{"compound": "A15 V3Co", "system": "-3% uniaxial strain along [001]", "method": "HSE", "density of states within about 0.2 eV of the Fermi level [states/eV per atom]": 0.351, "energy relative to the unstrained cell [meV/atom]": 14.71, "uniaxial stress, positive in tension [GPa]": -13.27}
{"compound": "NaVBr6", "space_group": "F-43m, No. 216", "method": "PET-OMat-S (machine-learned potential)", "remark": "without LO-TO splitting", "top optical phonon [cm-1]": 207}
{"compound": "NaLuRhSb", "space_group": "P4_222, No. 93", "method": "HSE", "calculated band gap [eV]": 0.00}
{"compound": "chalcopyrite AuInSe2", "method": "M06-SX", "volume [Å³/atom]": 27.6}